Simulation summary

Within LDA on r²SCAN+rVV10 geometries, a shorted metal-ferroelectric-metal structure of Pca2_1 Hf0.5Zr0.5O2(001) with W(110) as top and bottom electrodes (8 cation planes thick, ordered alloy, bcc W strained to fit the film, abrupt single-domain model, polarization counted from cubic fluorite, with 1/6 O added for each outermost cation at its top interface, polarized away from the top interface) (remark: the same calculation in HSE06 missed its lab check) is found to have an E_C − E_F at the interface that the polarisation points away from of 1.31 eV, an electron barrier height for polarization directed toward the interface of 1.55 eV, a hole injection barrier at the electrode from which the polarization points away of 2.69 eV and a hole SBH at the interface on the head side of the polarization vector of 2.44 eV.
Within B3LYP-D4/C-PCM, the first intermediate in the aqueous cleavage of the Si-N bond of Si(NH2)3-NHSiH3 (a cluster model of silicon nitride) by acetic acid (3 further explicit waters, etchant at 1 mol/L, associative path; at this point: adduct) is found to have a r(Si–N_leaving) of 1.751 Å, a length of the new Si-O bond of 1.768 Å and an angle subtended at the central atom by the added group and the leaving group of 93 deg.
the surface reaction SiICH3(a) → SiCH3(a) + I(a) on the Si termination of hexagonal MoSi2(10-11) was studied in rev-vdW-DF2 (remark: not checked against measurements; the surface itself rearranges), where its surface reaction energy ΔE, each adsorbate in its own cell equals -0.59 eV.
a free-standing (100) film of 6 cation layers cut from monoclinic (P21/c) HfO2 (with 2 NH3 taken up on each face per 27 Å² cell) was studied in HSE06 on r²SCAN+rVV10 geometries (remark: not checked against measurements; sensitive to the arrangement of H), where its absolute vacuum-level difference between the two surfaces equals 0.02 eV and its ionisation potential shift relative to the clean slab (measured from the bulk valence band maximum, averaged over the two faces) equals -3.58 eV.
C substituting for Si at the Σ11 (113)[1-10] symmetric tilt grain boundary in fluorite CoSi2 (one solute atom per 0.94 nm²) was studied in GGA-PBEsol (remark: not checked against measurements; the fracture surfaces are metastable), where its Rice-Wang change in work of separation per solute atom, solute left in its as-cleaved position (negative if embrittling) equals 0.53 eV.
Within HSE06 (relaxed in HSE06), hydrogen interstitial (H_i) in amorphous In-Zn oxide with In:Zn = 1:3 (mean over sites) (remark: a learned potential made the glass; not checked against measurements; the RPA puts such levels lower in energy; some of its traps are shallow in r2SCAN, and may ionise in a larger cell) is found to have a (1+/1−) charge transition level below the CBM of -0.95 eV, a (+1/-1) charge transition level below the conduction band minimum, after any downhill hop in each charge state of -0.93 eV and a conduction band minimum minus the (+1/-1) transition level (hydride centers only at charge -1) of -1.07 eV.
Within ωB97M-V//ωB97X-D3(BJ), gaseous WBr5 (name: tungsten pentabromide) is found to have a change in cation energy upon geometry optimization from the neutral structure of -0.09 eV and a ΔE_relax (anion, neutral geometry → anion geometry) of -0.26 eV.
A free-standing (10-10) nanofilm (thickness 1.68 nm) of molybdenum monophosphide (P-6m2, no. 187) (12 atomic layers, unlike faces with the top one P-terminated, 300 K, current along [0001]) was studied in PBEsol + non-self-consistent spin-orbit coupling on rescaled r²SCAN geometries (remark: not checked against measurements), where its ballistic conductance per unit width equals 12.0 G₀/nm, its G_ballistic/A equals 0.555 ×10¹⁵ S/m², its bulk-normalized ballistic conductance per area equals 0.732 and its conductivity relative to bulk at the same constant relaxation time equals 0.453.
The removal of one surface atom as GeCl4(g) on initially bare Ge(100), with buckled dimers (p(2×2)), after adsorbing 12.5 Cl per nm² (1.28 nm² cell) was studied in r²SCAN+rVV10 (remark: not checked against measurements; a rebuilt layer, which a real surface needn't reach; an upper bound), where its energy required for removal at the least strongly held site found, any ligands being taken from the surface equals 2.18 eV.
a vacancy of O at the 180° domain wall on (10-10) in wurtzite ZnO (the zigzag inversion boundary IDB*, charge 0, one defect per 101 Å² of wall, wall moving held flat) was studied in HSE06 on r²SCAN+rVV10 geometries (remark: not checked against measurements), where its E_a for the wall step through the defect, easier direction equals 1.388 eV, its ΔE‡ of the domain-wall step through the defect, harder direction equals 1.396 eV, its E_a for domain-wall motion past the defect (overall, easy direction) equals 1.549 eV, its overall migration barrier of the domain wall past the defect in the harder direction equals 1.549 eV and its energy barrier for moving the defect-free domain wall over the same wall area equals 1.474 eV.
Within HSE06-D3(BJ)//r²SCAN+rVV10, the reaction MoCl5 → MoCl4* + Cl* at a full inhibitor layer of (dimethylamino)trimethylsilane (bound by SiMe3(NMe2) + H* → SiC3H9* + C2H7N; 2.7 per nm²) on amorphous WO3 with 4.1 OH per nm² (a model of tungsten's native oxide) (1.46 nm² cell) (remark: not checked against measurements; a higher saddle may lie on the way; an unconfirmed saddle; one patch of a glass that a learned potential made) is found to have an energy of the transition state with respect to the separated reactants of 0.40 eV, an energy barrier with respect to the adsorbed state of 1.03 eV and a change in transition-state energy on inhibition, inhibited minus uninhibited, most favourable site on each surface of 1.34 eV.
The reaction O-H* + SiH3Me → O-SiH2Me* + H2 (first ligand exchange) on amorphous SiO2 with 4.1 OH per nm² (1.45 nm² cell) was studied in HSE06-D3(BJ)//r²SCAN+rVV10 with a ωB97M-V cluster correction (remark: r2SCAN+rVV10 missed its lab check on barriers; one patch of a glass that a learned potential made), where its ΔE‡ relative to the adsorbed reactants equals 1.81 eV, its barrier height measured from the separated reactants equals 1.24 eV, its activation barrier for the reverse reaction, starting from the adsorbed products equals 2.43 eV and its effective barrier with desorption included (largest climb from any state to a later one along the reaction path) equals 1.81 eV.
Within r²SCAN with spin–orbit coupling + Boltzmann transport with a constant mean free path, Zr5Te4 (I4/m, no. 87) (r2SCAN structure) (remark: the same calculation in r2SCAN missed its lab check; a component's sign depends on the scattering that is assumed) is found to have an ordinary Hall effect (OHE) coefficient in a weak a-axis magnetic field at 295 K (negative for electrons) of -0.160 ×10⁻¹⁰ m³/C, a low-field ordinary R_H (295 K, H ∥ c) of 5.17 ×10⁻¹⁰ m³/C and an ordinary ⟨R_H⟩ (295 K, B → 0, orientation average) of 1.62 ×10⁻¹⁰ m³/C.
An O atom (bonded to 2 In and 2 Ga; 3.60 Å from the defect) at an O vacancy holding two H (charge 0; as two H on metals; the missing O was bonded to 2 In, 1 Ga and 1 Zn; nearest metals Ga at 2.0 Å, In at 2.4 Å, Zn at 2.4 Å, In at 2.5 Å and In at 3.2 Å) in In-Ga-Zn oxide (amorphous, 4:1:1 metal atomic ratio) was studied in r²SCAN (remark: such values missed their lab check; a learned potential made the glass), where its ¹⁷O quadrupolar coupling constant C_Q equals 2.25 MHz and its quadrupolar asymmetry equals 0.67.
A C atom (in CH3In; bonded to 3 H and In) of reacted InMe3 (split into CH3In (on Ta) and 2 × CH3 (on Ta)) on uncovered, distorted (100) face of TaN in its cubic phase (coverage 0.65 per nm²) was studied in RPBE ΔSCF on r²SCAN+rVV10 geometries (remark: its lab check passed, but had no case like this; the thin slab distorts; the surface is metastable, as it has a lower form; the slab is probably too thin, so it may be 0.4 eV off; other products may be lower; the hole is probably overscreened in this small cell; a charge-transfer final state, so the main line may lie higher), where its C 1s core-level binding energy (CLBE, Fermi-level reference, aligned to one measured peak) equals 284.52 eV.
Within r²SCAN, Te_Si at the 30° Shockley partial in elemental silicon (Fd-3m, no. 227) (Burgers vector 1/6⟨112⟩, line along ⟨110⟩, glide plane (111), core structure: glide set, with its core atoms paired along the line, one defect per 15.4 Å of line) is found to have a d_min(Te–X) in bulk, X = any neighboring atom, charge state +2 of 2.63 Å and a net charge on the tellurium atom from Löwdin population analysis, for the bulk defect with total charge +2 of 0.43 e.